compound, space group, case, functional, "κL,c(300 K) from DFT (r2SCAN) + phonon BTE [W/m·K]"
Na2Pb3S4, C2/m, temperature: 300, r²SCAN+rVV10, 1.07